AgAuZn6 (space group R-3) by DFT-r2SCAN → unscreened Drude plasma energy 7.25 eV, lowest plasmon energy 11.44 eV, Q<sub>LSP</sub> (−ε′/ε″) at 633 nm 0.38, solar-weighted absorptance of an optically thick sample 27 %, visible light transmission (VLT) through a 10 nm film 14 %, energy width ΔE of the hyperbolic window 0.00 eV
BaMgCuGe2 (space group I-4m2) by DFT-r2SCAN → unscreened Drude plasma energy 4.00 eV, lowest bare plasma energy over all polarisations 3.59 eV, lowest plasmon energy 12.64 eV, solar-weighted absorptance of an optically thick sample 52 %, visible light transmission (VLT) through a 10 nm film 31 %, energy width ΔE of the hyperbolic window 0.00 eV
ScLa<sub>3</sub>O (space group Pm-3m, #221) by r2SCAN+rVV10 → unscreened Drude plasma energy 4.27 eV, lowest plasmon energy 7.85 eV, Q<sub>LSP</sub> (−ε′/ε″) at 633 nm 0.71, solar-weighted absorptance of an optically thick sample 32 %, visible light transmission (VLT) through a 10 nm film 25 %, interband ε<sub>2</sub> averaged over 800–2500 nm 39
Al<sub>3</sub>GaNi<sub>4</sub> (space group P4/mmm, #123) by DFT-r2SCAN → unscreened Drude plasma energy 7.06 eV, lowest bare plasma energy over all polarisations 6.82 eV, lowest plasmon energy 18.04 eV, solar-weighted absorptance of an optically thick sample 38 %, visible light transmission (VLT) through a 10 nm film 41 %, energy width ΔE of the hyperbolic window 0.00 eV
Ga<sub>3</sub>Au<sub>4</sub>Sb<sub>3</sub> (space group P3m1, #156) by DFT-r2SCAN → unscreened Drude plasma energy 5.17 eV, lowest bare plasma energy over all polarisations 4.90 eV, lowest plasmon energy 13.00 eV, Q<sub>LSP</sub> (−ε′/ε″) at 633 nm 0.72, solar-weighted absorptance of an optically thick sample 25 %, visible light transmission (VLT) through a 10 nm film 16 %
Ga<sub>4</sub>RuNi<sub>2</sub>Sr (space group R-3m, #166) by DFT-r2SCAN → unscreened Drude plasma energy 3.88 eV, lowest bare plasma energy over all polarisations 1.64 eV, lowest plasmon energy 14.00 eV, Q<sub>LSP</sub> (−ε′/ε″) at 633 nm 0.27, solar-weighted absorptance of an optically thick sample 47 %, visible light transmission (VLT) through a 10 nm film 32 %
La<sub>2</sub>GeSb (space group Cmcm, #63) by r2SCAN+rVV10 → unscreened Drude plasma energy 2.31 eV, lowest bare plasma energy over all polarisations 1.91 eV, lowest plasmon energy 13.69 eV, solar-weighted absorptance of an optically thick sample 58 %, visible light transmission (VLT) through a 10 nm film 34 %, energy width ΔE of the hyperbolic window 0.00 eV
Al<sub>2</sub>ZnAu<sub>8</sub> (space group C2/m, #12) by DFT-r2SCAN → unscreened Drude plasma energy 5.88 eV, lowest bare plasma energy over all polarisations 5.58 eV, Q<sub>LSP</sub> (−ε′/ε″) at 633 nm 0.83, solar-weighted absorptance of an optically thick sample 27 %, visible light transmission (VLT) through a 10 nm film 20 %, energy width ΔE of the hyperbolic window 0.00 eV
TbH<sub>2</sub> (space group Fm-3m, #225) by DFT-r2SCAN → unscreened Drude plasma energy 4.76 eV, lowest plasmon energy 1.68 eV, interband absorption edge 2.10 eV, width Δ(ħω) of the transparency band above the plasmon 0.42 eV, solar-weighted absorptance of an optically thick sample 49 %, visible light transmission (VLT) through a 10 nm film 73 %
PdTa<sub>2</sub> (space group Fmmm, #69) by DFT-r2SCAN → unscreened Drude plasma energy 5.78 eV, lowest bare plasma energy over all polarisations 5.02 eV, lowest plasmon energy 15.69 eV, Q<sub>LSP</sub> (−ε′/ε″) at 633 nm 0.12, solar-weighted absorptance of an optically thick sample 36 %, visible light transmission (VLT) through a 10 nm film 17 %
La<sub>6</sub>P<sub>2</sub>NSe<sub>3</sub> (space group C2/m, #12) by r2SCAN+rVV10 → unscreened Drude plasma energy 3.50 eV, lowest bare plasma energy over all polarisations 3.09 eV, lowest plasmon energy 1.57 eV, width Δ(ħω) of the transparency band above the plasmon 0.53 eV, solar-weighted absorptance of an optically thick sample 61 %, visible light transmission (VLT) through a 10 nm film 75 %
Al<sub>2</sub>GaRuSc<sub>3</sub>Ge<sub>2</sub> (space group Amm2, #38) by DFT-r2SCAN → unscreened Drude plasma energy 2.04 eV, lowest bare plasma energy over all polarisations 1.78 eV, lowest plasmon energy 16.24 eV, solar-weighted absorptance of an optically thick sample 50 %, visible light transmission (VLT) through a 10 nm film 23 %, energy width ΔE of the hyperbolic window 0.00 eV
Ga<sub>2</sub>AuRhCa (space group P4/nmm, #129) by DFT-r2SCAN → unscreened Drude plasma energy 4.98 eV, lowest bare plasma energy over all polarisations 3.85 eV, lowest plasmon energy 12.09 eV, Q<sub>LSP</sub> (−ε′/ε″) at 633 nm 0.66, solar-weighted absorptance of an optically thick sample 31 %, visible light transmission (VLT) through a 10 nm film 31 %
RuNiLaB<sub>2</sub> (space group I-4m2, #119) by DFT-r2SCAN → unscreened Drude plasma energy 3.67 eV, lowest bare plasma energy over all polarisations 3.32 eV, lowest plasmon energy 13.30 eV, solar-weighted absorptance of an optically thick sample 48 %, visible light transmission (VLT) through a 10 nm film 23 %, energy width ΔE of the hyperbolic window 0.00 eV
AgFeLa<sub>2</sub>C (space group P4/mmm, #123) by DFT-r2SCAN → unscreened Drude plasma energy 2.43 eV, lowest bare plasma energy over all polarisations 2.37 eV, lowest plasmon energy 11.15 eV, solar-weighted absorptance of an optically thick sample 48 %, visible light transmission (VLT) through a 10 nm film 28 %, energy width ΔE of the hyperbolic window 0.00 eV
AgPd<sub>2</sub>Ba<sub>3</sub> (space group R-3c, #167) by DFT-r2SCAN → unscreened Drude plasma energy 3.21 eV, lowest bare plasma energy over all polarisations 2.22 eV, lowest plasmon energy 7.20 eV, Q<sub>LSP</sub> (−ε′/ε″) at 633 nm 0.16, solar-weighted absorptance of an optically thick sample 54 %, visible light transmission (VLT) through a 10 nm film 49 %
TiTa2Ir (space group Ama2) by DFT-r2SCAN → unscreened Drude plasma energy 3.96 eV, lowest bare plasma energy over all polarisations 3.73 eV, lowest plasmon energy 23.00 eV, Q<sub>LSP</sub> (−ε′/ε″) at 633 nm 0.00, solar-weighted absorptance of an optically thick sample 37 %, visible light transmission (VLT) through a 10 nm film 11 %
Zn<sub>2</sub>IrLa (space group Cmcm, #63) by DFT-r2SCAN → unscreened Drude plasma energy 3.97 eV, lowest bare plasma energy over all polarisations 2.56 eV, lowest plasmon energy 13.14 eV, Q<sub>LSP</sub> (−ε′/ε″) at 633 nm 0.11, solar-weighted absorptance of an optically thick sample 43 %, visible light transmission (VLT) through a 10 nm film 27 %
Y4Pd2O (space group P21/m) by DFT-r2SCAN → unscreened Drude plasma energy 2.12 eV, lowest bare plasma energy over all polarisations 1.69 eV, lowest plasmon energy 10.83 eV, Q<sub>LSP</sub> (−ε′/ε″) at 633 nm 0.39, solar-weighted absorptance of an optically thick sample 46 %, visible light transmission (VLT) through a 10 nm film 46 %
NbCuGa (space group I4/mmm) by DFT-r2SCAN → unscreened Drude plasma energy 3.83 eV, lowest bare plasma energy over all polarisations 3.76 eV, lowest plasmon energy 18.24 eV, solar-weighted absorptance of an optically thick sample 47 %, visible light transmission (VLT) through a 10 nm film 24 %, energy width ΔE of the hyperbolic window 0.00 eV
Ag<sub>3</sub>CaSb<sub>2</sub> (space group Immm, #71) by DFT-r2SCAN → unscreened Drude plasma energy 1.58 eV, lowest bare plasma energy over all polarisations 0.95 eV, lowest plasmon energy 11.97 eV, solar-weighted absorptance of an optically thick sample 51 %, visible light transmission (VLT) through a 10 nm film 18 %, energy width ΔE of the hyperbolic window 0.07 eV
Ru<sub>5</sub>TiZr<sub>4</sub> (space group P4/mmm, #123) by DFT-r2SCAN → unscreened Drude plasma energy 4.58 eV, lowest bare plasma energy over all polarisations 4.37 eV, lowest plasmon energy 11.71 eV, solar-weighted absorptance of an optically thick sample 44 %, visible light transmission (VLT) through a 10 nm film 18 %, energy width ΔE of the hyperbolic window 0.00 eV
In<sub>2</sub>MgSr<sub>2</sub> (space group C2/m, #12) by DFT-r2SCAN → unscreened Drude plasma energy 3.06 eV, lowest bare plasma energy over all polarisations 2.69 eV, lowest plasmon energy 10.48 eV, Q<sub>LSP</sub> (−ε′/ε″) at 633 nm 0.39, solar-weighted absorptance of an optically thick sample 43 %, visible light transmission (VLT) through a 10 nm film 35 %
PtCoZrMg (space group F-43m, #216) by DFT-r2SCAN → unscreened Drude plasma energy 3.85 eV, lowest plasmon energy 13.96 eV, solar-weighted absorptance of an optically thick sample 48 %, visible light transmission (VLT) through a 10 nm film 21 %, interband ε<sub>2</sub> averaged over 800–2500 nm 20